Computed values

When Ca3Cu4O7 (Cmmm) is calculated with r²SCAN+U, the volume is 12 Å³ per atom.